Computed values

A C atom (bonded to H and 2 C, and to Ta of the surface; C-C 1.40 to 1.43 Å, C-surface Ta 2.74 Å) of intact adsorbed aniline on clean c-TaN(100) with a distorted structure (coverage 0.65 per nm²) was studied in r²SCAN on r²SCAN+rVV10 geometries (remark: the thin slab distorts; the surface is metastable, as it has a lower form), where its ground-state Bader charge of C equals -0.26 e, its QTAIM charge of C in the presence of the core hole, including the hole's charge equals -1.27 e and its Bader electrons gained by the adsorbate upon core-hole creation (overestimates the charge transfer) equals 0.84.